Computed values

| compound | case | method | remark | thermochemical threshold energy at 0 K [eV] |
|---|---|---|---|---|
| electron-induced loss of a singly charged oxygen cation from gas-phase ReO₃H leaving neutral ReO₂H and 2 free electrons | - | PBE0-D3(BJ)//ωB97X-D3(BJ) | not checked against measurements; a ground state's spin is unsure | 20.39 |
| gas-phase ion-pair process e⁻ + TiF(OH)₂ → TiF(OH)⁺ + OH⁻ + e⁻ | - | B2GP-PLYP-D3(BJ)//ωB97X-D3(BJ) | not checked against measurements | 10.70 |
| gas-phase dissociative ionization e⁻ + Te(iPr)Cl → Te(iPr) + Cl⁺ + 2 e⁻ | - | PBE0-D3(BJ)//ωB97X-D3(BJ) | not checked against measurements; a structure keeps a stray imaginary mode | 15.69 |
| gas-phase dissociative electron attachment e⁻ + Co(CO)(NO)(CNMe) → Co(NO)(CNMe)⁻ + CO | CNMe: methyl isocyanide | ωB97M-V//ωB97X-D3(BJ) | not checked against measurements; spin-contaminated | 0.21 |
| the gas-phase dissociative ionization e⁻ + CoCl3 → CoCl2 + Cl⁺ + 2 e⁻ | - | ωB97M-V//ωB97X-D3(BJ) | not checked against measurements | 14.59 |
| electron-induced loss of a singly charged hydrogen cation from gas-phase RhH(CO)₃ leaving neutral Rh(CO)₃ and 2 free electrons | - | B2GP-PLYP-D3(BJ)//ωB97X-D3(BJ) | not checked against measurements | 16.54 |
| SiH₃⁻ + F dissociation channel of electron attachment to an isolated SiH₃F molecule | - | ωB97M-V//ωB97X-D3(BJ) | not checked against measurements | 5.00 |
| the gas-phase dissociative electron attachment e⁻ + CCl2I → CClI + Cl⁻ | - | r2SCAN-D4//ωB97X-D3(BJ) | not checked against measurements | -0.42 |
| dissociative (e,2e) ionization of gas-phase GeH₂(OH₂) to H₂O⁺ and neutral GeH₂ | - | r2SCAN-D4//ωB97X-D3(BJ) | not checked against measurements | 12.94 |
| gas-phase dissociative electron attachment e⁻ + BMe(NMe2) → BMe + NMe2⁻ | - | B2GP-PLYP-D3(BJ)//ωB97X-D3(BJ) | not checked against measurements | 3.75 |
| the gas-phase dissociative electron attachment e⁻ + NbCl5(CO) → NbCl4(CO) + Cl⁻ | - | B2GP-PLYP-D3(BJ)//ωB97X-D3(BJ) | not checked against measurements | -0.53 |
| gas-phase dissociative electron attachment e⁻ + Ni(CO)2(CNMe) → Ni(CO)2⁻ + CNMe | CNMe: methyl isocyanide | PBE0-D3(BJ)//ωB97X-D3(BJ) | not checked against measurements; the double hybrid and the other functionals disagree | 0.93 |